WBa<sub>3</sub>O<sub>6</sub> (C2/m) by r2SCAN meta-GGA (remark: has imaginary modes) → maximum imaginary frequency in the phonon spectrum (given as negative) -41 cm⁻¹, upper limit of the phonon spectrum 792 cm⁻¹
ZnPd<sub>5</sub>Se (P4/mmm) by r2SCAN meta-GGA → a-axis resistivity at 300 K 35 micro-ohm cm, electrical resistivity along the c axis at 300 K 22 micro-ohm cm